Q: What does HSE06 with spin-orbit coupling where it matters, at 300 K give for tetragonal lead titanate?
A: The n-type DOS effective mass md* at the HSE06 level is 3.23 m_0.

Q: What does DFT-r2SCAN give for monoclinic Pd3CaSi2 [C2/m]?
A: The net spin moment is 0.00 μ_B/atom.

Task: estimate the DFT-r2SCAN result for trigonal Mo4W2Nb3 [P-3m1] (remark: +1.02 eV and +0.77 eV on other faces).
Answer: C adsorption energy (r2SCAN) 1.40 eV

Task: estimate the DFT-r2SCAN result for O at an interstitial site in tetragonal Cu8Si [I4/mmm].
Answer: binding energy of an extra oxygen atom to the host lattice 0.79 eV, relaxation volume of one O interstitial 11.9 Å^3 and net cell magnetic moment change ΔM for one added O atom 0.00 Bohr magnetons

Task: estimate the r2SCAN+rVV10 result for monoclinic Sc3LaSe6 [P21/m].
Answer: average volume per atom 23.9 Å^3/atom

Task: estimate the DFT-r2SCAN result for monoclinic Sn2KSe4 [Cm].
Answer: average volume per atom 33.6 Å^3/atom

Q: What does r2SCAN+rVV10 give for Ag2HgGeSe4 [I-42m]?
A: The ρ_calc is 6.40 g cm⁻³, the E_hull (compound itself excluded from the hull) is 23 meV per atom, the atomization energy per atom is 2.96 eV atom⁻¹ and the N(EF) is 0.00 per eV per atom.

Q: What does DFT-r2SCAN give for orthorhombic SnFeAg2Se4 [Pmn21]?
A: The max. atomic moment is 3.33 Bohr magnetons, the net magnetization is 0.00 T and the magnetic energy difference ΔE = E_other − EFM (lowest-energy other order) is -11 meV per magnetic atom.

Task: estimate the DFT-HSE06 result for chalcopyrite-type CuPN2.
Answer: calculated smallest direct band-gap energy Eg,dir 3.66 eV

Q: What does DFT-r2SCAN give for Co3Os4 [R-3m]?
A: The net spin moment is 0.00 μ_B/atom.

Q: What does DFT-r2SCAN give for monoclinic Ta3CuO8 [P21/c]?
A: The ε_elec from r2SCAN is 6.71.

Q: What does G0W0 with spin-orbit coupling give for tetragonal ordered CdTe0.25Se0.25S0.5 [I-42m]?
A: The calculated electronic band gap is 1.68 eV.